Calculated properties

With collision-limit rate theory on PW6B95-D3(BJ)//ωB97X-D3(BJ), we obtain for the gas-phase ligand exchange TaHF4 + BH3 → TaH2F3 + BH2F (remark: not checked against measurements; no saddle was found, and the real rate may be far lower; the pair may be trapped as a complex) a log10 of an upper bound on the rate constant in cm³ molecule⁻¹ s⁻¹ (100 °C, high-pressure limit) of -13.1, a log10 of an upper bound on the rate constant in cm³ molecule⁻¹ s⁻¹ (200 °C, high-pressure limit) of -12.1, a log10 of an upper bound on the rate constant in cm³ molecule⁻¹ s⁻¹ (300 °C, high-pressure limit) of -11.5 and a log10 of an upper bound on the rate constant in cm³ molecule⁻¹ s⁻¹ (400 °C, high-pressure limit) of -11.1.
With collision-limit rate theory on CCSD(T)//ωB97X-D3(BJ), we obtain for the gas-phase ligand exchange HfH3(CH3O) + BH3 → HfH4 + BH2OCH3 (remark: not checked against measurements; no saddle was found, and the real rate may be far lower; the pair may be trapped as a complex) a log10 of an upper bound on the rate constant in cm³ molecule⁻¹ s⁻¹ (100 °C, high-pressure limit) of -20.8, a log10 of an upper bound on the rate constant in cm³ molecule⁻¹ s⁻¹ (200 °C, high-pressure limit) of -18.4, a log10 of an upper bound on the rate constant in cm³ molecule⁻¹ s⁻¹ (300 °C, high-pressure limit) of -16.8 and a log10 of an upper bound on the rate constant in cm³ molecule⁻¹ s⁻¹ (400 °C, high-pressure limit) of -15.7.
Calculations on the gas-phase ligand exchange NbHCl4 + BH3 → NbH2Cl3 + BH2Cl with collision-limit rate theory on r2SCAN-D4//ωB97X-D3(BJ) (remark: not checked against measurements; no saddle was found, and the real rate may be far lower) yield a log10 of an upper bound on the rate constant in cm³ molecule⁻¹ s⁻¹ (100 °C, high-pressure limit) of -13.6, a log10 of an upper bound on the rate constant in cm³ molecule⁻¹ s⁻¹ (200 °C, high-pressure limit) of -12.4, a log10 of an upper bound on the rate constant in cm³ molecule⁻¹ s⁻¹ (300 °C, high-pressure limit) of -11.6 and a log10 of an upper bound on the rate constant in cm³ molecule⁻¹ s⁻¹ (400 °C, high-pressure limit) of -11.0.
Calculations on the gas-phase ligand-exchange reaction VCl4 + BH3 → VHCl3 + BH2Cl with collision-limit rate theory on ωB97M-V//ωB97X-D3(BJ) (remark: not checked against measurements; no saddle was found, and the real rate may be far lower; a second search found a slower path, over a saddle) yield a log10 of an upper bound on the rate constant in cm³ molecule⁻¹ s⁻¹ (100 °C, high-pressure limit) of -10.3, a log10 of an upper bound on the rate constant in cm³ molecule⁻¹ s⁻¹ (200 °C, high-pressure limit) of -9.7, a log10 of an upper bound on the rate constant in cm³ molecule⁻¹ s⁻¹ (300 °C, high-pressure limit) of -9.4 and a log10 of an upper bound on the rate constant in cm³ molecule⁻¹ s⁻¹ (400 °C, high-pressure limit) of -9.3.
With collision theory for hard spheres 5 Å across, we obtain for the gas-phase oxidative addition NbHCp2 + HI → NbH2Cp2I (remark: not checked against measurements; no saddle was found, and the real rate may be far lower; needs a change of spin, so may be far slower; may be far slower at low pressure) a log10 of an upper bound on the rate constant in cm³ molecule⁻¹ s⁻¹ (100 °C, singlet path, high-pressure limit) of -9.6, a log10 of an upper bound on the rate constant in cm³ molecule⁻¹ s⁻¹ (200 °C, singlet path, high-pressure limit) of -9.6, a log10 of an upper bound on the rate constant in cm³ molecule⁻¹ s⁻¹ (300 °C, singlet path, high-pressure limit) of -9.5 and a log10 of an upper bound on the rate constant in cm³ molecule⁻¹ s⁻¹ (400 °C, singlet path, high-pressure limit) of -9.5.
With collision-limit rate theory on ωB97M-V//ωB97X-D3(BJ), we obtain for the gas-phase protolysis In(OH)2Cl + H2O → In(OH)3 + HCl (remark: this method missed its lab check on rates; no saddle was found, and the real rate may be far lower) a log10 of an upper bound on the rate constant in cm³ molecule⁻¹ s⁻¹ (100 °C, high-pressure limit) of -21.5, a log10 of an upper bound on the rate constant in cm³ molecule⁻¹ s⁻¹ (200 °C, high-pressure limit) of -18.9, a log10 of an upper bound on the rate constant in cm³ molecule⁻¹ s⁻¹ (300 °C, high-pressure limit) of -17.3 and a log10 of an upper bound on the rate constant in cm³ molecule⁻¹ s⁻¹ (400 °C, high-pressure limit) of -16.1.
With collision-limit rate theory on ωB97M-V//ωB97X-D3(BJ), we obtain for the formation of Ta(CH3)3Cl and SiCl4 from Ta(CH3)3Cl2 and SiCl3 via gas-phase abstraction (remark: not checked against measurements; no saddle was found, and the real rate may be far lower; a second search found a slower path, over a saddle; strong spin-orbit coupling is left out) a log10 of an upper bound on the rate constant in cm³ molecule⁻¹ s⁻¹ (100 °C, high-pressure limit) of -9.6, a log10 of an upper bound on the rate constant in cm³ molecule⁻¹ s⁻¹ (200 °C, high-pressure limit) of -9.6, a log10 of an upper bound on the rate constant in cm³ molecule⁻¹ s⁻¹ (300 °C, high-pressure limit) of -9.5 and a log10 of an upper bound on the rate constant in cm³ molecule⁻¹ s⁻¹ (400 °C, high-pressure limit) of -9.5.
With collision-limit rate theory on PW6B95-D3(BJ)//ωB97X-D3(BJ), we obtain for the gas-phase ligand exchange HfH2F2 + AlH3 → HfH3F + AlH2F (remark: not checked against measurements; no saddle was found, and the real rate may be far lower; the pair may be trapped as a complex) a log10 of an upper bound on the rate constant in cm³ molecule⁻¹ s⁻¹ (100 °C, high-pressure limit) of -16.8, a log10 of an upper bound on the rate constant in cm³ molecule⁻¹ s⁻¹ (200 °C, high-pressure limit) of -15.1, a log10 of an upper bound on the rate constant in cm³ molecule⁻¹ s⁻¹ (300 °C, high-pressure limit) of -14.0 and a log10 of an upper bound on the rate constant in cm³ molecule⁻¹ s⁻¹ (400 °C, high-pressure limit) of -13.2.
Calculations on the gas-phase ligand-exchange reaction AlHF2 + BH3 → AlH2F + BH2F with collision-limit rate theory on ωB97M-V//ωB97X-D3(BJ) (remark: not checked against measurements; no saddle was found, and the real rate may be far lower; the pair may be trapped as a complex) yield a log10 of an upper bound on the rate constant in cm³ molecule⁻¹ s⁻¹ (100 °C, high-pressure limit) of -13.6, a log10 of an upper bound on the rate constant in cm³ molecule⁻¹ s⁻¹ (200 °C, high-pressure limit) of -12.5, a log10 of an upper bound on the rate constant in cm³ molecule⁻¹ s⁻¹ (300 °C, high-pressure limit) of -11.8 and a log10 of an upper bound on the rate constant in cm³ molecule⁻¹ s⁻¹ (400 °C, high-pressure limit) of -11.3.
Calculations on the gas-phase protolysis Rh(hfac)(CO)2 + H2O2 → Rh(OOH)(CO)2 + Hhfac (Hhfac: hexafluoroacetylacetone (enol), hfac: hexafluoroacetylacetonate) with collision-limit rate theory on r2SCAN-D4//ωB97X-D3(BJ) (remark: the same calculation in ωB97M-V missed its lab check on rates; no saddle was found, and the real rate may be far lower; a second search found a slower path, over a saddle) yield a log10 of an upper bound on the rate constant in cm³ molecule⁻¹ s⁻¹ (100 °C, high-pressure limit) of -20.1, a log10 of an upper bound on the rate constant in cm³ molecule⁻¹ s⁻¹ (200 °C, high-pressure limit) of -17.4, a log10 of an upper bound on the rate constant in cm³ molecule⁻¹ s⁻¹ (300 °C, high-pressure limit) of -15.6 and a log10 of an upper bound on the rate constant in cm³ molecule⁻¹ s⁻¹ (400 °C, high-pressure limit) of -14.4.
Calculations on the gas-phase oxidative addition Ru(CH3)Cp(CO) + HBr → RuH(CH3)CpBr(CO) with collision theory for hard spheres 5 Å across (remark: not checked against measurements; no saddle was found, and the real rate may be far lower; may be far slower at low pressure) yield a log10 of an upper bound on the rate constant in cm³ molecule⁻¹ s⁻¹ (100 °C, high-pressure limit) of -9.5, a log10 of an upper bound on the rate constant in cm³ molecule⁻¹ s⁻¹ (200 °C, high-pressure limit) of -9.5, a log10 of an upper bound on the rate constant in cm³ molecule⁻¹ s⁻¹ (300 °C, high-pressure limit) of -9.4 and a log10 of an upper bound on the rate constant in cm³ molecule⁻¹ s⁻¹ (400 °C, high-pressure limit) of -9.4.
Calculations on the gas-phase ligand-exchange reaction Zr(C2H5)F3 + Zn(C2H5)2 → Zr(C2H5)2F2 + Zn(C2H5)F with collision-limit rate theory on PW6B95-D3(BJ)//ωB97X-D3(BJ) (remark: not checked against measurements; no saddle was found, and the real rate may be far lower) yield a log10 of an upper bound on the rate constant in cm³ molecule⁻¹ s⁻¹ (100 °C, high-pressure limit) of -25.0, a log10 of an upper bound on the rate constant in cm³ molecule⁻¹ s⁻¹ (200 °C, high-pressure limit) of -21.7, a log10 of an upper bound on the rate constant in cm³ molecule⁻¹ s⁻¹ (300 °C, high-pressure limit) of -19.5 and a log10 of an upper bound on the rate constant in cm³ molecule⁻¹ s⁻¹ (400 °C, high-pressure limit) of -18.0.
Calculations on the gas-phase reaction ZrH2F2 + H2 → ZrH3F + HF with collision-limit rate theory on PBE0-D3(BJ)//ωB97X-D3(BJ) (remark: the same calculation in ωB97M-V missed its lab check on rates; no saddle was found, and the real rate may be far lower) yield a log10 of an upper bound on the rate constant in cm³ molecule⁻¹ s⁻¹ (100 °C, high-pressure limit) of -40.0, a log10 of an upper bound on the rate constant in cm³ molecule⁻¹ s⁻¹ (200 °C, high-pressure limit) of -33.3, a log10 of an upper bound on the rate constant in cm³ molecule⁻¹ s⁻¹ (300 °C, high-pressure limit) of -28.9 and a log10 of an upper bound on the rate constant in cm³ molecule⁻¹ s⁻¹ (400 °C, high-pressure limit) of -25.8.
Calculations on the gas-phase ligand exchange WH3Cl3 + BH3 → WH4Cl2 + BH2Cl with collision-limit rate theory on PBE0-D3(BJ)//ωB97X-D3(BJ) (remark: not checked against measurements; no saddle was found, and the real rate may be far lower; the path was sought to a higher form of the product, so it may be slower) yield a log10 of an upper bound on the rate constant in cm³ molecule⁻¹ s⁻¹ (100 °C, high-pressure limit) of -9.5, a log10 of an upper bound on the rate constant in cm³ molecule⁻¹ s⁻¹ (200 °C, high-pressure limit) of -9.3, a log10 of an upper bound on the rate constant in cm³ molecule⁻¹ s⁻¹ (300 °C, high-pressure limit) of -9.3 and a log10 of an upper bound on the rate constant in cm³ molecule⁻¹ s⁻¹ (400 °C, high-pressure limit) of -9.2.
With collision-limit rate theory on PBE0-D3(BJ)//ωB97X-D3(BJ), we obtain for the gas-phase reaction YCl3 + CH3OH → Y(CH3O)Cl2 + HCl (remark: the same calculation in ωB97M-V missed its lab check on rates; no saddle was found, and the real rate may be far lower; the pair may be trapped as a complex) a log10 of an upper bound on the rate constant in cm³ molecule⁻¹ s⁻¹ (100 °C, high-pressure limit) of -14.0, a log10 of an upper bound on the rate constant in cm³ molecule⁻¹ s⁻¹ (200 °C, high-pressure limit) of -13.0, a log10 of an upper bound on the rate constant in cm³ molecule⁻¹ s⁻¹ (300 °C, high-pressure limit) of -12.4 and a log10 of an upper bound on the rate constant in cm³ molecule⁻¹ s⁻¹ (400 °C, high-pressure limit) of -11.9.
Calculations on the gas-phase ligand-exchange reaction ZrHF3 + BH3 → ZrH2F2 + BH2F with collision-limit rate theory on CCSD(T)//ωB97X-D3(BJ) (remark: not checked against measurements; no saddle was found, and the real rate may be far lower; the pair may be trapped as a complex) yield a log10 of an upper bound on the rate constant in cm³ molecule⁻¹ s⁻¹ (100 °C, high-pressure limit) of -20.7, a log10 of an upper bound on the rate constant in cm³ molecule⁻¹ s⁻¹ (200 °C, high-pressure limit) of -18.1, a log10 of an upper bound on the rate constant in cm³ molecule⁻¹ s⁻¹ (300 °C, high-pressure limit) of -16.4 and a log10 of an upper bound on the rate constant in cm³ molecule⁻¹ s⁻¹ (400 °C, high-pressure limit) of -15.2.